Calculated properties

Within DFT-r2SCAN, a (023)-oriented ordered Sc0.125Al0.875N surface (Cm) is found to have a surface energy of 2.2 J/m².
Within DFT-r2SCAN, a (100)-oriented MnFeCo4GaSi surface (P4/mmm) is found to have a surface energy of 2.3 J/m².
a (0001)-oriented YHf3O3N3 surface (R-3) was studied in DFT-r2SCAN, where its surface energy equals 1.4 J/m².
Within DFT-r2SCAN, the (11-21) surface of MgCo6Si6 (P6/mmm) (no spin) is found to have a surface energy of 2.1 J/m².
Within DFT-r2SCAN, a (2-1-12)-oriented YAlTeO6 surface (P312) is found to have a surface energy of 1.5 J/m².
a (100)-oriented TlBa2PbTi2Nb2O12 surface (P-4m2) was studied in DFT-r2SCAN, where its surface energy equals 1.0 J/m².
Within DFT-r2SCAN, the (114) surface of Sc6RhN4 (I4/mmm) is found to have a surface energy of 1.6 J/m².
Within DFT-r2SCAN, a (100)-oriented LiRhGeO4 surface (Imma) is found to have a surface energy of 1.5 J/m².